With HSE06-D3(BJ)//r2SCAN+rVV10 with a ωB97M-V cluster correction, we obtain for the reaction Ge-O-H* + Zr(NMe2)4 → Ge-O-Zr(NMe2)3* + HNMe2 (next cycle's ligand exchange; following O-H* + GeCl4 → O-GeCl3* + HCl and then O-GeCl3* + H2O → O-GeCl2(OH)* + HCl and then O-GeCl2(OH)* + H2O → O-GeCl(OH)2* + HCl and then O-GeCl(OH)2* + H2O → O-Ge(OH)3* + HCl; the grafted Ge is bonded to one O of the surface) on (101)-oriented alpha-cristobalite SiO2 with a silanol number of 4.9 OH/nm2 (all single silanols) (1.63 nm² cell) (remark: r2SCAN+rVV10 missed its lab check on barriers; no saddle was found; the barrier from the intact adsorbed state is unknown) an overall barrier for reaction and desorption, taken as the largest uphill energy difference from any earlier to any later state of 0.68 eV.
With r2SCAN+rVV10, we obtain for the reaction Hf(C2H5)4* → Hf vacancy + Hf(C2H5)4(g) at a top Hf atom (originally bonded to 6 F; already out on the surface, 6.3 Å from its lattice site) on surface-fluorinated monoclinic HfO2(-111) (F coverage: 18.3 atoms/nm²) (in a rebuilt form of the surface, 1.31 nm² cell) (remark: not checked against measurements; includes a rearrangement of the surface; the surface has many rebuilt forms, and lower ones may exist; the surface is metastable, as it has a lower form) an energy to desorb the etch product of 1.96 eV.
Calculations on an O atom (bonded to 2 In and 2 Zn; 3.71 Å from the defect) at an O vacancy holding one H (charge -1; as H on metal; the missing O was bonded to 1 Ga and 3 Zn; nearest metals Zn at 1.7 Å, Ga at 2.1 Å, Zn at 2.5 Å, Zn at 2.8 Å and In at 2.8 Å) in amorphous In-Ga-Zn-O (In:Ga:Zn = 2:1:2) with LAK on r2SCAN geometries (remark: such values missed their lab check; a learned potential made the glass; it may ionize in a larger cell; metals trap two of the electrons, and in HSE06 such forms are almost never as stable as charge +1) yield a NQCC C_Q for ¹⁷O of 1.20 MHz.
With RPBE//rev-vdW-DF2, we obtain for the reaction WO2Cl2* → WO2Cl* + Cl* on Si-terminated tetragonal WSi2(112) precovered with 12.9 O per nm² (1.24 nm² cell) (remark: the surface itself rearranges; may include a further rebuilding of the surface; any barrier to entering the layer is left out) an apparent activation energy relative to the gas-phase reactant of 1.44 eV.
With PBEsol at r2SCAN's lattice, we obtain for the V_{Ge}–H_{i} center in hexagonal germanium dioxide (charge -1, C1 symmetry, local vibrational mode: the 3rd highest of 5, mostly of atoms other than the defect's H and O, in a phonon gap) (remark: its lab check passed, but had no case like this) a harmonic frequency calculated in the 72-atom host supercell with one k-point of 770 cm^-1.
Calculations on an O atom (bonded to 3 In and 1 Zn; 3.65 Å from the defect) at an O vacancy (charge +2; the missing O was bonded to 3 In and 1 Zn; nearest metals Zn at 2.1 Å, In at 2.4 Å, In at 2.5 Å, In at 2.6 Å and In at 3.1 Å) in amorphous InZnO_x (In/Zn = 5/1) with HSE06 on r2SCAN geometries (remark: such values missed their lab check; a learned potential made the glass; the sign means little, as η is near 1) yield a NQCC C_Q for ¹⁷O of 3.83 MHz.
With binary-encounter-Bethe (BEB) theory on G0W0 levels//ωB97X-D3(BJ), we obtain for gaseous Ir(CO)4 (name: tetracarbonyliridium) (remark: not checked against measurements) a maximum total electron ionization cross section σ_max of 18.1 Å² and an electron ionization (EI) cross-section peak energy of 86 eV.
With PBEsol on r2SCAN+rVV10 geometries, we obtain for an isolated slab with 6 metal-atom layers built from bulk P21/c ZrO2 in the (001) orientation (2×1 cell, bare, doped with 1 Sr for Zr and 1 O vacancy per 54 Å² cell, dopants in the outermost cation layer) (remark: not checked against measurements) a solution energy relative to rock-salt SrO and monoclinic ZrO2 of -1.040 eV per Sr and a doping-induced shift of the dopant-side vacuum level relative to the far-side vacuum level of -1.69 eV.
Calculations on the reactant complex of the gas-phase protolysis Cu(iPr-amd) + (CH3)3CNH2 → Cu((CH3)3CNH) + HiPr-amd (singlet; HiPr-amd: N,N'-diisopropylacetamidine, iPr-amd: N,N'-diisopropylacetamidinate) with PW6B95-D3(BJ)//ωB97X-D3(BJ) (remark: not checked against measurements) yield a ΔH(298 K) relative to separated reactants of -139.7 kJ/mol.
With DD-PBE0 on HSE06 geometries, we obtain for Zr on Hf's site next to Zr on Hf's site in HfO2 in Pca21 (charge -1, spin 1/2, about C1 symmetry, nucleus: Hf with 7 O at 2.04 to 2.27 Å, 3.52 Å from the atom with the most spin) (remark: hardly checked against measurements for such a metal; the electron may be partly the host's own; the isotropic part lacks core polarization) an isotropic hyperfine coupling constant of ¹⁷⁷Hf of 11.7 MHz and a ¹⁷⁷Hf dipolar HFC A_dip (A∥ = A_iso + 2A_dip) of 0.34 MHz.
Calculations on the removal of one surface atom as SiCl3(g) on initially bare Si(111), with adatoms and rest atoms (2×2), after adsorbing 15.6 Cl per nm² (1.53 nm² cell) with rev-vdW-DF2//r2SCAN+rVV10 (remark: not checked against measurements; a rebuilt layer, which a real surface needn't reach; an upper bound) yield a minimum removal energy over the sites sampled, any ligands coming from the surface of 2.11 eV.
With r2SCAN molecular dynamics, we obtain for the B primary knock-on atom (PKA) in boron nitride (hexagonal BN structure, bonded to 3 N, 192-atom cell at 0 K, at r2SCAN+rVV10's lattice, kicked along [-0.46 -0.54 1 -0.4], 46° from pointing at a bonded neighbour, on a line that passes 1.0 Å from the N atom 1.0 Å ahead, one trajectory after a recoil of 24.8 eV) a distance of the primary knock-on atom (PKA) from its initial position at 23.2 fs of 2.96 Å, a distance of the primary knock-on atom (PKA) from its initial position at 35.21 fs of 3.34 Å, a distance of the primary knock-on atom (PKA) from its initial position at 51.33 fs of 3.42 Å, a distance of the primary knock-on atom (PKA) from its initial position at 77 fs of 3.58 Å, a distance of the primary knock-on atom (PKA) from its initial position at 116.49 fs of 3.95 Å and a distance of the primary knock-on atom (PKA) from its initial position at 173.3 fs of 3.99 Å.
With HSE06 ΔSCF on r2SCAN geometries, we obtain for an O atom (neighbours Ga at 1.93 Å (which has 4 O), Zn at 1.94 Å (4 O), Ga at 2.00 Å (3 O), Zn at 2.07 Å (4 O); 1.7 Å from the defect) at an O vacancy (charge 0; the missing O was bonded to 2 Ga and 1 Zn; nearest metals Ga at 1.4 Å, Zn at 1.8 Å, Ga at 2.0 Å, Zn at 3.1 Å and Zn at 3.2 Å) in amorphous Ga-Zn oxide (Ga:Zn = 1:1) (remark: not checked against measurements; a learned potential made the glass) an EB(O 1s) − ⟨EB(O 1s, defect-free film)⟩ of 0.25 eV.
With r2SCAN meta-GGA, we obtain for a Zn atom (bonded to 5 O; 3.02 Å from the defect) at an O vacancy holding one H (charge -1; as H on metal; the missing O was bonded to 1 In, 1 Ga and 2 Zn; nearest metals Ga at 1.8 Å, Zn at 1.8 Å, In at 2.4 Å, Zn at 2.4 Å and Ga at 2.6 Å) in amorphous In-Ga-Zn-O (In:Ga:Zn = 3:2:1) (remark: such values missed their lab check; a learned potential made the glass; it may ionize in a larger cell; metals trap two of the electrons, and in HSE06 such forms are almost never as stable as charge +1) a ⁶⁷Zn C_Q of -8.5 MHz and a η (EFG) of 0.75.
Calculations on a free-standing (100) film of 8 cation layers cut from rock salt (Fm-3m) AlN (2×2 cell, with 2 HF taken up on each face per 32 Å² cell) with one-shot HSE06 on r2SCAN+rVV10 orbitals and geometries (remark: this method missed its lab check; it may have no barrier to the lower form; sensitive to the arrangement of H; only metastable; the k-mesh can miss a band edge) yield an E_vac − E_VBM(bulk) averaged over both surfaces of 8.40 eV.
With r2SCAN meta-GGA, we obtain for the point defect F_{Te} in zinc-blende cadmium telluride in F-43m (charge -1, C2v symmetry) a F–Cd separation averaged over 2 neighbours of the defect's fluorine atom (64-site supercell, single-k-point sampling) of 2.214 Å and a net integrated spin magnetization of 0 μ_B.
Calculations on La on Hf's site next to Y on Hf's site in HfSiO4 in I41/amd (charge 0, spin 1, about C1 symmetry, nucleus: O with 1 Si at 1.62 Å, 1 Hf at 2.15 Å and 1 Y at 2.60 Å, 6.67 Å from the atom with the most spin) with r2SCAN on HSE06 geometries (remark: the defect's images may have set the spin's place) yield an eQV_zz/h at the ¹⁷O nucleus of -5.82 MHz and a spin density integrated over the atom's Voronoi cell of 0.365 electrons.
Calculations on V_O near the amorphous-Al2O3/ZnO(11-20) interface (4.2 Å into the amorphous Al2O3 from interface 1, at a site bonded to 3 Al) with HISS (remark: one site in one model; one charge is only metastable; the same calculation in HSE06 missed its lab check) yield an Et − Ev (+1/0), ZnO of 4.22 eV.
Calculations on an O atom (bonded to 3 Hf at 2.10 to 2.45 Å and 1 La at 2.29 Å; bonded to the added La; 3.2 Å into the monoclinic HfO2(010) from the electrode's outer plane) at La on Ti's site (1.0 Å outside the electrode's outer plane) in a stack of TiN(001)/HfO2(010)/TiN(001) heterostructure with HfO2 in the monoclinic phase with LAK ΔSCF on r2SCAN geometries (remark: atoms' shifts narrowly missed their lab check; one small model of the interface; the stack has a lower, rebuilt form; includes a wider rearrangement of the stack; the oxide's binding energies are probably too high) yield an O 1s CEBE (zero at EF, scale calibrated to one measured line) of 530.77 eV.
With rev-vdW-DF2//r2SCAN+rVV10, we obtain for a neutral Bi atom on As's site in bare GaAs(111)A-(2×2) (1.66 nm² cell) (remark: r2SCAN+rVV10 missed its lab check) a segregation energy from the sixth atomic layer to the second atomic layer (a fourfold site), negative if favourable of -0.31 eV, an energy change on moving the atom from the sixth atomic layer to a threefold second-layer site, negative if favourable of -0.67 eV and an E_seg, 6th → 4th layer (negative if favorable) of -0.10 eV.
Calculations on the reaction Cu(hfac)2(g) + 2 Al(C2H5)3(g) → CuAl2(s) + 3/2 CF3CHCHC(CF3)O(g) + 6 C2H4(g) + 5/2 CO(g) + H2(g) + 3 HF(g) (hfac: hexafluoroacetylacetonate) with RPBE//rev-vdW-DF2 (remark: this method missed its lab check, putting depositions too far uphill) yield a reaction energy (electronic) of 3.71 eV, a reaction free energy at 200 °C with each gas at 1 bar of -4.89 eV, a reaction free energy at 300 °C with each gas at 1 bar of -6.50 eV and a reaction free energy at 400 °C with each gas at 1 bar of -8.10 eV.
Calculations on hexagonal tungsten carbide in P-6m2 (WC-type structure, in uniaxial strain normal to (10-10), lateral lattice held) with RPBE yield a true tensile stress at 1.2% strain of 7.87 GPa, a true tensile stress at 3% strain of 18.8 GPa, a true tensile stress at 6% strain of 34.2 GPa, a true tensile stress at 9% strain of 46.6 GPa, a true tensile stress at 12% strain of 56.3 GPa and a true tensile stress at 15% strain of 63.1 GPa.
Calculations on O_i near the a-HfO2/1L-WS2 interface (0.1 Å into the monolayer WS2 from interface 1, bonded to 1 S at charge 0, bonded to 1 H + 1 Hf at charge -2) with HISS (remark: one site in one model; the defect moves or rebonds away from this site; the same calculation in HSE06 missed its lab check) yield a (0/-2) charge transition level above the VBM of monolayer WS2 of 1.20 eV.
With HSE06 hybrid DFT, we obtain for the point defect Ga_{P} in zinc-blende gallium phosphide (charge +1, spin 3/2, about Td symmetry, nucleus: Ga with 4 Ga at 2.54 to 2.56 Å, part of the defect and with the most spin) (remark: the ground state is unsure; the isotropic part lacks core polarization) a ⁶⁹Ga isotropic hyperfine coupling of -130 MHz and a b(⁶⁹Ga) (axial hf term, A∥ = a + 2b) of 0.00 MHz.